Calculated properties

crystal	space group	system	functional	remark	conduction-band effective mass [mₑ]
Sr<sub>2</sub>ZrTiO<sub>6</sub>	Pmm2, No. 25	at 6 GPa	SCAN	doubtful	1.47
LuAgV<sub>4</sub>O<sub>12</sub>	P-1, No. 2	+1% biaxial strain in the (001) plane, other dimensions held	PBEsol	doubtful	2.55